## Al/Ta co-doped tetragonal ZrO2 (P42/nmc) with 6.25% Al and 6.25% Ta on the cation sites, coherent with the (001) plane of the polar phase at -2% biaxial strain, in its own most stable orientation, one SQS supercell (Zr28Al2Ta2O64)
HSE06 on r2SCAN+rVV10 geometries results
remark: not checked against measurements
highest filled level relative to the polar Pca21 film's (aligned at the anions): -0.08 eV
lowest empty level relative to the polar Pca21 film's (aligned at the anions): 0.02 eV

## amorphous In-Ga oxide (In:Ga = 1:1), O atom (bonded to 4 In at 2.15 to 2.30 Å), defect-free, quenched sample 7
LAK on r2SCAN geometries results
remark: such values missed their lab check; a learned potential made the glass
quadrupole coupling C_Q of ¹⁷O: 2.58 MHz

## hydroxyl-covered wurtzite-type ZnO(0001) bearing 5.6 bridge-bonded OH groups per square nanometer, surface O atom (bonded to H and Zn, and to In of the adsorbate; 0.6 Å above the adsorbate-free surface's top heavy atom) beside the adsorbed product of the step O-H* + InCp → O-In* + CpH, surface coverage 0.92 nm⁻²
r2SCAN+rVV10 results
remark: the slab has an unscreened polarization field; the product may have lower forms
bond length O-H: 0.96 Å
bond length O-Zn: 1.98 Å
bond length O-In (to the adsorbate): 2.26 Å

## SiH3CH3 adsorbate on Co/Si-terminated CoSi(100) with a preadsorbed iPr-dad density of 0.6 nm⁻², 1.56 nm² cell, iPr-dad: 1,4-diisopropyl-1,4-diazabutadiene
optB88-vdW//rev-vdW-DF2 results
remark: the same calculation in rev-vdW-DF2 missed its lab check on clean surfaces; an adsorbed state may be short-lived; it may split as it lands
adsorption energy (negative if bound): -1.21 eV

## 4H-SiC in P63mc, Mg on Si's site next to interstitial O, 4H polytype, charge -1, Cs symmetry, local vibrational mode: the 2nd highest of 2, mostly of atoms other than the defect's O
RPBE at r2SCAN's lattice results
harmonic wavenumber: 1001 cm-1

## molybdenum disilicide (MoSi2) in I4/mmm, freestanding 2.94 nm (110) film, 13 atomic planes, ordered array of 5.6 F adatoms per nm² on the upper surface, at 300 K, current flow in the [1-10] direction
RPBE on rescaled r2SCAN geometries results
remark: not checked against measurements
ballistic conductance per width (Fermi level shifted by -0.2 eV): 9.63 G₀/nm
ballistic conductance per width (Fermi level shifted by -0.1 eV): 7.26 G₀/nm
ballistic conductance per width (Fermi level shifted by +0.1 eV): 8.47 G₀/nm
ballistic conductance per width (Fermi level shifted by +0.2 eV): 8.15 G₀/nm

## a-Ga-Zn-O (cation ratio Ga:Zn = 1:2), O atom (neighbours Zn at 1.85 Å (which has 3 O), Ga at 1.87 Å (4 O), Ga at 1.91 Å (4 O); 1.99 Å from the defect) at an O vacancy (charge +2; the missing O was bonded to 1 Ga and 2 Zn; nearest metals Zn at 1.8 Å, Ga at 1.9 Å, Zn at 2.2 Å, Ga at 3.1 Å and Zn at 3.4 Å), smeared by 1 eV, energy axis anchored to the peak position measured for ZnO
r2SCAN with half a core hole results
remark: not checked against measurements; a learned potential made the glass; includes a lasting rearrangement of the glass
peak cross-section of the O K-edge absorption (1st of 2 peaks): 0.79 Mb
peak cross-section of the O K-edge absorption (2nd of 2 peaks): 1.22 Mb

## α-Al2O3 in R-3c, Si on Al's site next to interstitial H, net spin 1 μB at charge -1 and 0 μB at charge -2, in a metastable form at charge -1
DFT (r2SCAN) results
remark: it has rearranged away from the named sites; such values missed their lab check
emission width at 0 K (hole capture at charge -2): 0.86 eV

## bare β-Si3N4(0001), intact adsorbed NF3, coverage 0.67 per nm²
r2SCAN on r2SCAN+rVV10 geometries results
remark: the surface is metastable, as it has a lower form; at best metastable, as a reacted form is lower
shift of the vacuum level by the adsorbate (relative to the adsorbate-free surface): -0.38 eV

## bixbyite indium(III) oxide in Ia-3, fluorine interstitial (F_{i}), charge 0, C1 symmetry, local vibrational mode: the highest of 2, mostly of atoms other than the defect's F
HSE06 at r2SCAN's lattice results
remark: its lab check passed, but had no case like this
harmonic wavenumber: 670 cm-1

## orthorhombic Hf0.5Zr0.5O2 between TiN(111) electrodes, Ti atom (bonded to 2 O at 2.01 to 2.12 Å, 3 N at 2.07 to 2.16 Å and 1 Al at 2.88 Å; bonded to the added Al; in the electrode's outer plane that the polarization points towards) at Al on Zr's site (2.8 Å into the orthorhombic Hf0.5Zr0.5O2 from the electrode's outer plane that the polarization points towards) in a stack
PBEsol ΔSCF on r2SCAN geometries results
remark: atoms' shifts narrowly missed their lab check; one small model of the interface; the stack's own moments are left out
core-level Ti 2p binding-energy shift (relative to the same atom without the defect): 0.18 eV
initial-state part of the Ti 2p shift (relative to the same atom without the defect): 0.24 eV
final-state (screening) part of the Ti 2p shift (relative to the same atom without the defect): -0.06 eV

## m-hafnia, barium-tungsten pair (Ba_{Hf}–W_{Hf}), charge +1, spin 1/2, about C1 symmetry, nucleus: W with 7 O at 1.79 to 2.25 Å, part of the defect, 4.68 Å from the atom with the most spin
r2SCAN on HSE06 geometries results
remark: a lower, rearranged state exists
net spin on the atom (in its Voronoi cell): 0.000 electrons

## amorphous 1:4:1 indium-gallium-zinc oxide, O atom (bonded to 1 In, 2 Ga and 1 Zn at 1.85 to 2.21 Å), quenched structure 5, no defects
r2SCAN with semicore states results
remark: such values missed their lab check; a learned potential made the glass
quadrupole coupling C_Q of ¹⁷O: 2.68 MHz

## amorphous 2:1:3 indium-gallium-zinc oxide, O atom (bonded to 3 In and 1 Ga at 1.88 to 2.37 Å), quenched structure 4, no defects
r2SCAN with semicore states results
remark: such values missed their lab check; a learned potential made the glass; the sign means little, as η is near 1
quadrupole coupling C_Q of ¹⁷O: 2.11 MHz

## β-gallium(III) oxide in C2/m, strontium incorporated on the gallium sublattice (Sr_{Ga}), 6-fold O-coordinated Ga site, mean distance 2.00 Å, total magnetic moment 1 μB for q = 0 and 0 μB for q = -1
DD-r2SCAN results
remark: the same atoms are lower as another defect
transition level above valence band (0/-1): 1.63 eV
transition level below conduction band (0/-1): 3.91 eV

## gas-phase ligand exchange via proton transfer IrCl(CO)3 + CH3CH(CH3)OH → Ir(CH3CH(CH3)O)(CO)3 + HCl
collision-limit rate theory on PW6B95-D3(BJ)//ωB97X-D3(BJ) results
remark: the same calculation in ωB97M-V missed its lab check on rates; no saddle was found, and the real rate may be far lower
log10 of an upper bound on the rate constant in cm³ molecule⁻¹ s⁻¹ (100 °C, high-pressure limit): -23.2
log10 of an upper bound on the rate constant in cm³ molecule⁻¹ s⁻¹ (200 °C, high-pressure limit): -20.6
log10 of an upper bound on the rate constant in cm³ molecule⁻¹ s⁻¹ (300 °C, high-pressure limit): -19.0
log10 of an upper bound on the rate constant in cm³ molecule⁻¹ s⁻¹ (400 °C, high-pressure limit): -17.8